Simulation summary

At the r2SCAN meta-GGA level, the (110) surface of Hf3Sb [I-4] (remark: on (110), with the saddle 0.68 eV below the gas) shows a kinetic barrier to dissociative adsorption of NH3 gas with the r2SCAN meta-GGA of 0.00 eV. According to r2SCAN meta-GGA, the (100) surface of YNi4P2 [P42/mnm] (remark: on (100), with the saddle 0.40 eV below the gas) has a kinetic barrier to dissociative adsorption of NH3 gas with the r2SCAN meta-GGA of 0.00 eV. At the r2SCAN meta-GGA level, the (110) surface of TiNbN2 [P4/mmm] (remark: on (110), with the saddle 0.03 eV below the gas) shows a kinetic barrier to dissociative adsorption of NH3 gas with the r2SCAN meta-GGA of 0.00 eV. According to r2SCAN meta-GGA, a (11-20)-oriented surface of Hf2CBi [#194] (remark: on (11−20), with the saddle 0.78 eV below the gas) has a kinetic barrier to dissociative adsorption of NH3 gas with the r2SCAN meta-GGA of 0.00 eV. According to r2SCAN meta-GGA, the (110) surface of B2 ScCu [Pm-3m] (remark: on (110), with the saddle 0.34 eV below the gas) has a kinetic barrier to dissociative adsorption of NH3 gas with the r2SCAN meta-GGA of 0.00 eV. According to r2SCAN meta-GGA, a (010)-oriented surface of ZrB [#63] (remark: on (010), with the saddle 0.22 eV below the gas) has a kinetic barrier to dissociative adsorption of NH3 gas with the r2SCAN meta-GGA of 0.00 eV. According to r2SCAN meta-GGA, the (01-12) surface of HfNi6Si4 [R-3m] (remark: on (01−12), N next to Si, H to Ni) has a kinetic barrier to dissociative adsorption of NH3 gas with the r2SCAN meta-GGA of 0.40 eV, a dissociation barrier of adsorbed NH3 (r2SCAN) of 0.99 eV and a r²SCAN transition state energy for dissociative chemisorption of NH3 of 0.402 eV. At the r2SCAN meta-GGA level, a (101)-oriented surface of ThNi [#62] (remark: on (101), with the saddle 0.22 eV below the gas) shows a kinetic barrier to dissociative adsorption of NH3 gas with the r2SCAN meta-GGA of 0.00 eV. At the r2SCAN meta-GGA level, a (20-1)-oriented surface of Y8C5 [#12] (remark: on (20−1), with the saddle 0.60 eV below the gas) shows a kinetic barrier to dissociative adsorption of NH3 gas with the r2SCAN meta-GGA of 0.00 eV. According to r2SCAN meta-GGA, a (102)-oriented surface of CdIn2GeAs4 [#82] (remark: on the first side of (102), with the saddle 0.19 eV below the gas) has a kinetic barrier to dissociative adsorption of NH3 gas with the r2SCAN meta-GGA of 0.00 eV. According to r2SCAN meta-GGA, a (10-14)-oriented surface of ScNi3Ga2 [#194] (remark: on (10−14), with the saddle 0.36 eV below the gas) has a kinetic barrier to dissociative adsorption of NH3 gas with the r2SCAN meta-GGA of 0.00 eV. According to r2SCAN meta-GGA, a (001)-oriented surface of Pb3O2Br2 [#12] (remark: on (001), N next to Pb, H to O) has a kinetic barrier to dissociative adsorption of NH3 gas with the r2SCAN meta-GGA of 1.07 eV, a dissociation barrier of adsorbed NH3 (r2SCAN) of 1.36 eV, a r²SCAN transition state energy for dissociative chemisorption of NH3 of 1.066 eV and an E_FS(NH3 dissociation, adjacent fragments, r²SCAN) of 1.05 eV. According to r2SCAN meta-GGA, a (101)-oriented surface of Sc3InS [#62] (remark: on (101), with the saddle 0.47 eV below the gas) has a kinetic barrier to dissociative adsorption of NH3 gas with the r2SCAN meta-GGA of 0.00 eV. According to r2SCAN meta-GGA, a (001)-oriented surface of YScZn [#129] (remark: on (001), with the saddle 0.08 eV below the gas) has a kinetic barrier to dissociative adsorption of NH3 gas with the r2SCAN meta-GGA of 0.00 eV. At the r2SCAN meta-GGA level, a (100)-oriented surface of CaSn [#63] (remark: on (100), with the saddle 0.14 eV below the gas) shows a kinetic barrier to dissociative adsorption of NH3 gas with the r2SCAN meta-GGA of 0.00 eV. At the r2SCAN meta-GGA level, a (201)-oriented surface of Zr2CdIn [#65] (remark: on (201), with the saddle 0.01 eV below the gas) shows a kinetic barrier to dissociative adsorption of NH3 gas with the r2SCAN meta-GGA of 0.00 eV. According to r2SCAN meta-GGA, the (010) surface of Th2Co2Tl [Cmmm] (remark: on the Th side of (010), with the saddle 0.04 eV below the gas) has a kinetic barrier to dissociative adsorption of NH3 gas with the r2SCAN meta-GGA of 0.00 eV. At the r2SCAN meta-GGA level, a (12-31)-oriented surface of Sc2Co12P7 [#174] (remark: on the CoP2 side of (12−31), with the saddle 0.47 eV below the gas) shows a kinetic barrier to dissociative adsorption of NH3 gas with the r2SCAN meta-GGA of 0.00 eV. At the r2SCAN meta-GGA level, a (130)-oriented surface of ZnSc6S4 [#63] (remark: on (130), with the saddle 0.49 eV below the gas) shows a kinetic barrier to dissociative adsorption of NH3 gas with the r2SCAN meta-GGA of 0.00 eV. At the r2SCAN meta-GGA level, a (010)-oriented surface of Sc3Ge4 [#63] (remark: on (010), with the saddle 0.07 eV below the gas) shows a kinetic barrier to dissociative adsorption of NH3 gas with the r2SCAN meta-GGA of 0.00 eV. According to r2SCAN meta-GGA, a (001)-oriented surface of Ta3Al [#63] (remark: on (001), with the saddle 0.37 eV below the gas) has a kinetic barrier to dissociative adsorption of NH3 gas with the r2SCAN meta-GGA of 0.00 eV. At the r2SCAN meta-GGA level, the (110) surface of Mo6Fe3NiN2 [P21] (remark: on the FeNi side of (110), with the saddle 0.60 eV below the gas) shows a kinetic barrier to dissociative adsorption of NH3 gas with the r2SCAN meta-GGA of 0.00 eV. At the r2SCAN meta-GGA level, a (10-1)-oriented surface of Dy5SiS5 [#8] (remark: on the second side of (10−1), with the saddle 0.13 eV below the gas) shows a kinetic barrier to dissociative adsorption of NH3 gas with the r2SCAN meta-GGA of 0.00 eV. According to r2SCAN meta-GGA, the (10-10) surface of Y2InSe [P63/mmc] (remark: on (10−10), with the saddle 0.16 eV below the gas) has a kinetic barrier to dissociative adsorption of NH3 gas with the r2SCAN meta-GGA of 0.00 eV.